First-principles data

Ti(SO4)2 [C2/m] by r2SCAN+rVV10 => energy of formation -1.81 eV/atom
YbPtO3 [#63] by DFT (r2SCAN) => net moment 0.00 μB/atom